Calculated properties

## tetragonal barium zirconate (BaZrO3) in I4/mcm
r²SCAN results
position of the strongest infrared absorption band: 198 cm⁻¹
I_IR of the strongest band: 2161 km/mol
IR intensity summed over all modes: 6864 km/mol
maximum polar LO phonon wavenumber: 691 cm⁻¹

## cubic Na2NiH6 in Fm-3m
r²SCAN results
position of the strongest infrared absorption band: 1789 cm⁻¹
I_IR of the strongest band: 4018 km/mol
IR intensity summed over all modes: 4657 km/mol
maximum polar LO phonon wavenumber: 1858 cm⁻¹

## orthorhombic ZnNiPt2O6 in Cmmm
r2SCAN+U results
position of the strongest infrared absorption band: 629 cm⁻¹
I_IR of the strongest band: 1166 km/mol
IR intensity summed over all modes: 3755 km/mol
maximum polar LO phonon wavenumber: 755 cm⁻¹

## orthorhombic calcium thiogallate (CaGa2S4) in Cccm
r²SCAN results
position of the strongest infrared absorption band: 283 cm⁻¹
I_IR of the strongest band: 745 km/mol
IR intensity summed over all modes: 2549 km/mol
maximum polar LO phonon wavenumber: 391 cm⁻¹